Computed values

Re₇MnB₁₆ (P6̄m2, #187) | r²SCAN | volume per atom: 8.9 Å³/atom
ScAl9N10 (P3m1) | r²SCAN | modulus of rigidity: 124 GPa | Young's modulus E: 308 GPa
Ga₂Al₄O₉ (C2/m, #12) | DD-RSH-CAM with spin-orbit coupling | calculated electronic band gap: 7.36 eV
MgScVO4 (P4122) | r²SCAN | B_0: 165 GPa
Hf₁₆Ta₂CdGa₄C₁₂Bi₄ (P3̄m1, #164) | r2SCAN+rVV10 | ρ: 11.99 g/cm3 | energy above the convex hull of competing phases: 25 meV atom⁻¹ | cohesive energy E_c: 6.98 eV/atom | DOS at E_F: 0.22 per eV per atom
Ba₂₄Mo₇SeO₄₈ (P1̄, #2) | r2SCANh | calculated electronic band gap: 3.43 eV
Li2CuI3 (Cmc21), Te on I's site | the study of a defect (r2SCAN+rVV10, against HSE06's band edges) | ΔE_f of the defect at midgap under optimal growth conditions for its formation: 0.67 eV
NaSiBO4 (Cc) | r²SCAN | energy above the convex hull of competing phases: 14 meV atom⁻¹